According to PBEsol + Boltzmann transport with a constant mean free path, high-pressure monoclinic NbS3 (r2SCAN structure, axes b < a < c) (remark: the same calculation in r2SCAN missed its lab check; without dispersion, so weakly bound layers or chains may lie too far apart; so anisotropic that a polycrystal's value can lie far from the mean; numerically unsure, as it hardly conducts in one direction) has an apparent carrier concentration from the magnitude of the mean Hall coefficient at 295 K of 0.235 ×10²² cm⁻³.
At the scalar-relativistic r²SCAN level, the H–Sc pair (neutral atoms, isolated) (lowest electronic state found, spin-unrestricted) shows a ⟨S^2⟩ at 0.25 Å separation of 2.03, a ⟨S^2⟩ at 0.3 Å separation of 2.01, a ⟨S^2⟩ at 0.35 Å separation of 2.01, a ⟨S^2⟩ at 0.4 Å separation of 0.00, a ⟨S^2⟩ at 0.45 Å separation of 0.00 and a ⟨S^2⟩ at 0.5 Å separation of 0.00.
At the scalar-relativistic MP2 level, the Rb–Lu pair (neutral atoms, isolated) (lowest electronic state found, head-on collision, by centre-of-mass energy) (remark: not checked against measurements) shows a distance of closest approach at 1000 eV of 0.683 Å and a distance of closest approach at 3000 eV of 0.505 Å.
According to HSE06 on r²SCAN+rVV10 geometries, layered hexagonal phase of GaN with a gadolinium cation fraction of 8.33%, constrained to stay flat (clamped to the wurtzite phase's (0001) plane at 0% biaxial strain, one quasi-random Ga44Gd4N48 cell) (remark: not checked against measurements; 4f levels left out) has an E_VBM − E_VBM(wurtzite film), aligned at the anions of 0.25 eV and a CBM relative to the wurtzite film's CBM (anion-aligned) of 0.11 eV.